Computed values

ordered Na0.5Li0.5Ta0.5Nb0.5O3 [R3, #146] by MACE-MPA-0 (machine-learned potential) -> incompressibility 91 GPa
HfGeO4 [Cmmm, #65] by RPBE -> theoretical widest band gap in the vicinity of the Fermi level 1.399 eV, theoretical energy gap between occupied and unoccupied states 1.399 eV
ordered Ga0.5Al0.5P(11-20) surface [P3m1, #156], 7.7 Å thin film by rSCAN -> EA 3.89 eV
CrSiTe3 [R-3, #148] by PET-OMat-S (machine-learned potential) (remark: doubtful: it includes the strain energy of another functional's geometry) -> formation energy from the elements -0.18 eV per atom